DFT-r2SCAN run on In4NP2As [R3m], pressure: 2 GPa finished: relative volume change = -2.597 %